DFT results

Within PBEsol ΔSCF on r2SCAN+rVV10 geometries, a surface Ru atom (bonded to 6 Al and 4 Ru, and to 2 Si of the adsorbate; 0.1 Å above the adsorbate-free surface's top heavy atom) beside reacted Si2Cl6 (split into Cl3Si2 (on Ru) and 3 × Cl (on Al and Ru)) on clean RuAl(110) (surface coverage 1.00 nm⁻²) (remark: its lab check passed, but had no case like this; other products may be lower) is found to have a Ru 3d5/2 relative binding energy (substrate line set to zero) of 0.61 eV.